BaIrCl6 (space group No. 15) | r2SCAN+rVV10 | hole effective mass perpendicular to the ab plane 4.2 m0 | hole effective mass along the a axis 11 m0 | hole effective mass along the b axis 13 m0